compound  symmetry  system  theory  remark  result
BaPd$_{2}$Sb$_{2}$  I4/mmm  crystal structure from r2SCAN  r2SCAN  without dispersion, so weakly bound layers or chains may lie too far apart  Sharvin conductance per unit area through the (001) plane 0.527 ×10¹⁵ S/m²; Sharvin conductance per unit area through the (100) plane 0.439 ×10¹⁵ S/m²; Sharvin conductance per unit area through the (110) plane 0.427 ×10¹⁵ S/m²; Sharvin conductance per unit area through the (101) plane 0.455 ×10¹⁵ S/m²; Sharvin conductance per unit area through the (111) plane 0.442 ×10¹⁵ S/m²
bare cubic TaN(100), distorted  -  reaction MoO2Cl2 → MoOCl2* + O*, 1.54 nm² cell, gas at 10 Pa  transition-state theory on r2SCAN+rVV10  this method missed its lab check on sticking probabilities; a higher saddle may lie on the way; its electronic state is in doubt; other bonds change too; the ideal slab's distortion is peculiar to this cell; the saddle may be that of another motion; with estimated vibrations  log10 of the pre-exponential factor for the reaction from the adsorbed state in s⁻¹ at 250 °C 12.7; log10 k$_{fwd}$ (k$_{fwd}$ in s⁻¹, adsorbed reactant) at 250 °C 0.1
Al$_{5}$W  P6$_{3}$22  -  RPBE  not checked against measurements  Sharvin conductance per unit area through the (0001) plane 0.266 ×10¹⁵ S/m²; Sharvin conductance per unit area through the (10$\bar{1}$0) plane 0.312 ×10¹⁵ S/m²; Sharvin conductance per unit area through the (11$\bar{2}$0) plane 0.319 ×10¹⁵ S/m²; Sharvin conductance per unit area through the (10$\bar{1}$1) plane 0.299 ×10¹⁵ S/m²; ballistic conductance per area, mean over all planes 0.295 ×10¹⁵ S/m²
surface reaction MoF$_{6}$(ads) + H(ads) → MoF$_{5}$(ads) + HF(ads) on Mo(110) bearing 10.7 preadsorbed H per nm²  -  periodic surface cell of 1.12 square nanometres  RPBE//rev-vdW-DF2  a bond is so stretched that an adsorbate may be little more than its pieces; an adsorbed state may be short-lived; a ligand has nearly left the adsorbed molecule  reaction barrier referenced to the separately adsorbed reactants 1.42 eV
amorphous HfO$_{2}$ with 6.7 OH/nm²  -  reaction Hf(NMe2)4 → HfC8H24N4(H)* (in which the surface's O-H bond parts, with what it took from the surface in brackets; Hf(NMe2)4 = tetrakis(dimethylamido)hafnium) at a full inhibitor layer of pivalic acid (bound by tBuCOOH + OH* → C5H9O2* + H2O; 3.3 per nm²), less one molecule per cell,, surface cell area 1.19 nm², p = 10 Pa  transition-state theory on optB88-vdW//r2SCAN+rVV10  not checked against measurements; an unconfirmed saddle; one patch of a glass that a learned potential made; with estimated vibrations  log10 k$_{fwd}$ (k$_{fwd}$ in s⁻¹, adsorbed reactant) at 250 °C 2.8
the gas-phase dissociative ionization e⁻ + NF2Br → NF2⁺ + Br + 2 e⁻  -  -  B2GP-PLYP-D3(BJ)//ωB97X-D3(BJ)  not checked against measurements  thermochemical threshold at 0 K 12.57 eV
gas-phase dissociation RhCp(CO)(OH2) → RhCp(CO) + H2O  -  -  r2SCAN-D4//ωB97X-D3(BJ)  not checked against measurements; a ground state's spin is unsure  0 K bond dissociation energy 0.83 eV
amorphous ternary oxide containing indium and zinc in a mole ratio of 1 to 1  -  O atom (bonded to 1 In and 3 Zn; 3.42 Å from the defect) at interstitial H (charge -1; as a hydroxyl; nearest metals Zn at 2.4 Å, Zn at 2.4 Å, Zn at 2.5 Å, In at 2.7 Å and In at 3.0 Å)  r2SCAN  not checked against measurements; a learned potential made the glass; it may ionize in a larger cell; metals trap two of the electrons, and in HSE06 such forms are almost never as stable as charge +1; without the cell's charged background, about 0.2 eV higher per unit of positive charge; with the core hole its sign may differ  O 1s binding energy shift in the initial-state approximation, relative to the O mean in the pristine film -0.36 eV; initial-state contribution to the O 1s binding energy shift, referenced to the same atom with no defect present -0.13 eV
extra molybdenum atom in amorphous SiO$_{2}$ with an OH content of one group per six Si atoms  -  q = +1, E$_{F}$ = E$_{g}$/2 above the VBM, average of the lowest-energy sites of all cells  PBEsol on r2SCAN geometries  not checked against measurements; the glass is a bond-switching model; the glass settled further in some cells  solution energy relative to bulk Mo 3.67 eV; solution energy relative to a free Mo atom -3.45 eV
a free-standing (100) film of 12 cation layers cut from rock salt (Fm-3m) MgO  -  bare  r2SCAN+rVV10  not checked against measurements; the k-mesh can miss a band edge  average ionization potential of the two surfaces 5.46 eV; E$_{vac}$ − E$_{CBM}$ averaged over both faces 1.20 eV; calculated VBM–CBM gap (counting any surface states) 4.3 eV
isolated Y⁰–Y⁰ atom pair  -  most stable electronic state found, E = 0 for the dissociated atoms  scalar-relativistic LDA  not checked against measurements  interatomic potential at 0.7 Å 749.8 eV; interatomic potential at 0.8 Å 474.3 eV; interatomic potential at 0.9 Å 306.9 eV; interatomic potential at 1 Å 200.5 eV; interatomic potential at 1.1 Å 132.3 eV; interatomic potential at 1.2 Å 87.67 eV
otherwise bare Si(001)-(2×1) strained −1.5% in plane  -  reaction H* + H* → H2(g) (recombinative desorption) at neighbouring atoms of two dimers in one row (Si-H and Si-H), 2.29 nm² simulation cell  r2SCAN+rVV10  a state with two lone dangling bonds may have a lower, spin-polarized form  zero-point correction to ΔE$_{rxn}$, to the separated products -0.16 eV
monoclinic ZrO2  P21/c  N on O's site, charge -1, on the O site with 4 Zr at 2.15 to 2.27 Å  r2SCAN  -  Bader charge of one O atom 3.3 Å from the defect center -1.30 e; Bader charge of one O atom 3.6 Å from the defect center -1.31 e; Bader charge of one O atom 3.7 Å from the defect center -1.36 e; Bader charge of one O atom 4.0 Å from the defect center -1.30 e; Bader charge of one O atom 4.3 Å from the defect center -1.31 e; Bader charge of one Zr atom 4.5 Å from the defect center 2.65 e
an isolated pair of neutral Li and Te atoms  -  lowest electronic state found, head-on collision, by centre-of-mass energy  scalar-relativistic CCSD(T)  not checked against measurements  internuclear separation at closest approach for E = 1 eV 1.716 Å; internuclear separation at closest approach for E = 3 eV 1.581 Å; internuclear separation at closest approach for E = 10 eV 1.332 Å; internuclear separation at closest approach for E = 30 eV 1.045 Å; internuclear separation at closest approach for E = 100 eV 0.766 Å; internuclear separation at closest approach for E = 300 eV 0.542 Å
GaN  -  Pd interstitial defect, in the lowest-energy configuration along its migration path  r2SCAN  not checked against measurements  V$_{rel}$ (q = 0) 20.9 Å^3
the gas-phase dissociation CF3CF=CH2 → CF3CFCH + H  -  parent molecule: 2,3,3,3-tetrafluoropropene  r2SCAN-D4//ωB97X-D3(BJ)  not checked against measurements  0 K bond dissociation energy 4.71 eV
the gas-phase dissociation SiH2(SMe2)⁻ (in loosely held pieces) → SiH2⁻ + Me2S  -  -  ωB97M-V//ωB97X-D3(BJ)  not checked against measurements  energy change on dissociation at 0 K 0.28 eV
the gas-phase reaction ReF6 + H2O → ReF5(OH) + HF  -  -  PBE0-D3(BJ)  not checked against measurements; spin-orbit coupling is treated only roughly  enthalpy of reaction at 298 K -1.9 kJ/mol; ΔS of reaction at T = 298 K and p = 1 bar 5 J/(mol K)
dissociative attachment process e + Ir(O)H → H⁻ + IrO in the gas phase  -  -  ωB97M-V//ωB97X-D3(BJ)  not checked against measurements; a ground state's spin is unsure  thermochemical threshold at 0 K 2.21 eV
glassy SrTiO$_{3}$  -  reaction Ti-O + H2O → Ti-OH + H-O of one molecule with one Ti-O bond, at a single typical bond 1.87 Å long, where the attacked titanium has 4 Ti–O bonds and the leaving oxygen has 2 O–Ti and 2 O–Sr bonds, the reacting one at 89°, 91° and 136° to the others  r2SCAN+rVV10  barely checked against measurements; a learned potential made the glass; other bonds change too; probably about 0.2 eV too low, to judge by coupled cluster on molecules; the search is unsure in glasses with a metal; leaves out any barrier to the bond's final parting; a higher saddle may lie on the way  transition-state energy relative to the gas-phase molecule and pristine glass 0.39 eV
amorphous In-Zn oxide (In:Zn = 5:1)  -  O vacancy (charge +1; the missing O was bonded to 3 In; nearest metals In at 1.8 Å, In at 2.0 Å, In at 2.2 Å, In at 3.6 Å and In at 3.6 Å)  LAK on r2SCAN geometries  not checked against measurements; a learned potential made the glass; this form is never the stable one in HSE06  standard deviation σ of the entire In, Ga and H hyperfine pattern in ESR 270.6 mT; RMS field spread σ$_{B}$ of the whole In, Ga and H EPR hyperfine pattern about its center of gravity (largest single-nucleus contribution excluded) 17.4 mT; spin participation ratio (as a fraction of a cell of about 170 atoms) 0.056
D019 MgCd$_{3}$  -  crystal structure from r2SCAN  PBEsol  -  average Fermi velocity 11.4 ×10⁵ m/s
AlMe2Cl on the clean, unpassivated IrO$_{2}$(110) surface  -  molecular adsorption, coverage 0.83 nm⁻²  rev-vdW-DF2  the same calculation in r2SCAN+rVV10 missed its lab check; the thin slab distorts; counts from the monomer, though the vapour can be largely dimers; at best metastable, as a reacted form is lower in r2SCAN+rVV10  energy of adsorption, negative when adsorption is favorable -3.09 eV
Ta–O bond cleavage in TaO(OH)$_{2}$-OTaO(OH)$_{2}$ (a cluster model of Ta$_{2}$O$_{5}$) by HCl in aqueous solution  -  via initial addition of the incoming ligand to the metal, 1 M etchant as a preformed complex, 3 added explicit waters  LC-ωPBE-D3(BJ)/SMD//B3LYP-D4  this method missed its lab check; no saddle was found, so a constrained structure stands in for it; includes the metal's uptake of water; the metal may hold too few waters; forms with a further bridge, which can be much lower, were left out  ΔG(isolated reactants → transition state 2) for cleavage of the Ta–O bond at 25 °C -57.7 kJ/mol